Simulation summary

Crystal & System & Method & Imaginary vibrational frequency of F in the fixed host (lowest of three modes) [cm⁻¹] & Wavenumber ν̃ of the second highest of three localised fluorine vibrations in a static lattice [cm^-1] & Wavenumber ν̃ of the highest of three localised fluorine vibrations in a static lattice [cm^-1] \\
\hline
atomic fluorine adsorbed on the aluminum-terminated (100) surface of NiAl & 1.5 F atoms/nm², most stable site & rev-vdW-DF2 & 55 & 23 & 559 \\